Computed values

Calculations on LaHg$_{2}$Zn (Fm-3m, cubic) with PBEsol yield a V/N of 23 Å3/atom.
With r2SCAN, we obtain for Cs$_{2}$CaSnO$_{4}$ (P1, triclinic) a V/N of 18 Å3/atom.
Calculations on Sc$_{2}$O (P6$_{3}$mc, hexagonal) with SevenNet-l3i5 (machine-learned potential) yield a V/N of 15 Å3/atom.
Calculations on Pb$_{3}$HgTe$_{4}$ (P4/mmm, tetragonal) (6 GPa) with PBEsol yield a V/N of 29 Å3/atom.
Calculations on Cs$_{5}$AuO$_{2}$Te (P4/mmm, tetragonal) (uniaxial strain ε = -0.75% along [001]) with SevenNet-l3i5 (machine-learned potential) yield a V/N of 40 Å3/atom.
With HSE06, we obtain for BaAg$_{2}$ZnPb (Imm2, orthorhombic) a V/N of 26 Å3/atom.
Calculations on NpAl3 (Pm-3m) (+3% uniaxial strain along [110]) with r2SCAN (remark: not the ground state) yield a V/N of 20 Å3/atom.
Calculations on La$_{2}$CoGa$_{8}$ (P4/mmm, tetragonal) (uniaxial strain ε = +2% along [100]) with PBEsol yield a V/N of 19 Å3/atom.